Calculated properties

Task: estimate the r²SCAN+rVV10 result for an O vacancy near the interface of amorphous SiO2 on amorphous InGaZnO4 (model 2) (5.4 Å into the amorphous SiO2 from interface 1, total charge 0, reaction: Si-Si + H2S → Si-SH + H-Si) (remark: one path at one site in one model; an end point may not be fully relaxed; the path dips below its start; not checked against measurements).
Answer: initial-state energy, E_IS, with the lone neutral site and H2S in the gas phase as the energy zero -0.23 eV

Task: estimate the r²SCAN molecular dynamics result for the O PKA in Al2O3 (corundum structure, bonded to 4 Al, 190-atom cell at 0 K, kicked about 3° off [11-20], 24° from pointing at a bonded neighbour, on a line that passes 0.2 Å from the O atom 4.8 Å ahead) (remark: not checked against measurements).
Answer: stored energy of the relaxed damage for a recoil energy of 42.8 eV 11.68 eV

Q: What does PBE0-D3(BJ) give for gaseous BEt2?
A: The dipole moment is 1.13 D, the E_HOMO is -4.95 eV, the calculated E_gap (HOMO-LUMO) is 3.96 eV, the ZPVE is 344.8 kJ/mol, the standard absolute molar entropy, 298 K is 351 J/(mol K) and the strongest infrared absorption peak, harmonic wavenumber is 3048 1/cm.

Q: What does r2SCAN give for H substituting for O in an orthorhombic Hf0.5Zr0.5O2 stack between TiN(111) electrodes with 5.6 nm⁻² excess O (8.0 Å from the electrode's outer plane at interface 1, in the orthorhombic Hf0.5Zr0.5O2, at a site bonded to 2 Hf + 1 Zr, 6.3×10¹³ per cm²) (remark: one site in one model; the defect moves or rebonds away from this site; includes another atom's leaving its site)?
A: The electrons donated by the defect to the electrode (Bader) is -0.37, the net atomic charge of H from Bader analysis is -0.53 e and the shortest bond length of the H atom, to Zr is 2.03 Å.

Task: estimate the PBEsol result for tetragonal (P42/nmc) HfO2 co-doped with Y on 12.5% and Ce on 6.25% of the cation sites, with compensating vacancies on 3.12% of the O sites (stress-free, one quasi-random Hf26Y4Ce2O62 cell) (remark: the tetragonal cell is distorted, and is tetragonal only on average).
Answer: shortest pseudocubic lattice parameter 5.113 Å, middle pseudocubic lattice parameter 5.114 Å and length of the longest pseudocubic cell edge 5.164 Å

Task: estimate the r²SCAN-D4//ωB97X-D3(BJ) result for the entrance-channel complex of the gas-phase MoO2Br2 + AlI3 → MoO2BrI + AlBrI2 exchange reaction (singlet) (remark: not checked against measurements).
Answer: enthalpy at 298 K with respect to the infinitely separated reactants -75.0 kJ/mol

Q: What does r²SCAN+rVV10 give for HBr adsorbed on α-cristobalite SiO2(101) with 4.9 Si-CH3 per nm² (coverage 0.61 per nm², intact)?
A: The sum of the net atomic Bader charges over the adsorbate is -0.02 e and the adsorption-induced change in vacuum level, ΔE_vac is 0.24 eV.

Q: What does LDA on r²SCAN+rVV10 geometries give for a shorted capacitor of wurtzite AlN (0001) between W(110) electrodes (8 cation planes thick, bcc W strained to fit the film, abrupt single-domain model) (remark: the same calculation in r2SCAN+rVV10 missed its lab check; includes any change in the interface's bonding)?
A: The ΔΦ_B for electrons (P away from electrode − P toward electrode) is -0.80 eV.

Q: What does r²SCAN molecular dynamics give for one impact of a neutral 15 eV Ar atom on fluorinated m-HfO2(-111) (18.3 F/nm²) (incident along the normal, on a line that passes 1.14 Å from F 1.0 Å above the top and 1.30 Å from Hf 0.5 Å below the top, slab at 0 K) (remark: the total energy wasn't well conserved; one trajectory, not a mean)?
A: The kinetic energy of all atoms neither sputtered nor reflected at the end of the run (262 fs) is 4.73 eV, the potential-energy increase ΔE_p in the final frame, at 262 fs is 5.24 eV and the heat carried away to the surrounding material via damping during the entire 262 fs simulation is 2.87 eV.

Q: What does r²SCAN-D4//ωB97X-D3(BJ) give for the ligand redistribution TaBr5(g) + Al(CH3)3(g) → Ta(CH3)Br4(g) + Al(CH3)2Br(g) (remark: not checked against measurements)?
A: The ΔH of reaction at 298 K is -39.3 kJ/mol.

Task: estimate the HSE06 result for an isolated H adatom on a free-standing β-As monolayer (remark: not checked against measurements).
Answer: binding energy of the free neutral atom to the sheet (positive if bound) 1.16 eV

Task: estimate the r²SCAN+rVV10 result for a free-standing (110) film of 5 cation layers cut from zinc blende (F-43m) ZnO (indexed on a 4.5 × 4.5 × 4.5 Å cell, bare) (remark: not checked against measurements).
Answer: surface formation energy (mean of both faces) 1.3 J/m^2, excess energy over wurtzite bulk (P63mc) 506.2 meV per cation, energy of the crystal that it was cut from relative to the bulk wurtzite (P63mc) phase 17.1 meV per cation and magnitude of the vacuum-level offset between the two faces 0.00 eV

Q: What does r²SCAN+rVV10//rev-vdW-DF2 give for IrCl(ad) + H(ad) → Ir(ad) + HCl(ad) on IrSi(011) (Si termination, b < a < c) (remark: the same calculation in rev-vdW-DF2 missed its lab check; only an estimate, as no saddle converged)?
A: The E_act vs. separately adsorbed reactants is 1.90 eV.

Q: What does optB88-vdW//r²SCAN+rVV10 give for the reaction Mo(NtBu)2(NMe2)2 → C12H29MoN4* + H* (by C-H scission, with the H going to the surface's N; Mo(NtBu)2(NMe2)2 = bis(tert-butylimido)bis(dimethylamido)molybdenum) on bare TiN(100) slab (1.78 nm² cell) (remark: r2SCAN+rVV10 missed its lab check on barriers; other bonds change too)?
A: The reaction barrier from the adsorbed state is 1.93 eV and the transition-state energy referenced to the reactants at infinite separation is -2.01 eV.

Q: What does HSE06 give for the vacancy–fluorine complex (V_Si–F_O) in sinoite (N2OSi2) (charge -1, spin 1, about C1 symmetry, nucleus: Si with 1 O at 1.62 Å and 3 N at 1.68 to 1.74 Å, 1.68 Å from the atom with the most spin)?
A: The site spin magnetisation (Voronoi-cell integration) is 0.007 electrons, the local s-channel spin population (PAW-sphere projection) is -0.003 electrons, the local p-channel spin population (PAW-sphere projection) is -0.004 electrons and the d-orbital spin population in the atom's PAW sphere is 0.011 electrons.

Task: estimate the HSE06 on r²SCAN geometries result for an O atom (neighbours Ga at 1.85 Å (which has 4 O), In at 2.21 Å (5 O), In at 2.28 Å (5 O), Zn at 2.40 Å (5 O); 3.46 Å from the defect) at an O vacancy holding two H (charge +1; as one H on metal and a hydroxyl; the missing O was bonded to 1 In and 2 Ga; nearest metals Ga at 2.0 Å, Ga at 2.2 Å, In at 2.3 Å, Zn at 2.9 Å and Zn at 3.0 Å) in amorphous InGaZnO4 (remark: not checked against measurements; a learned potential made the glass; it may ionize in a larger cell; this form is never the stable one in HSE06).
Answer: ¹⁷O isotropic hyperfine coupling constant -84.8 MHz, ¹⁷O HFC tensor principal value of least magnitude -78.6 MHz, ¹⁷O hyperfine tensor eigenvalue of second-largest magnitude -78.9 MHz and principal value of A(¹⁷O) with the largest magnitude -96.9 MHz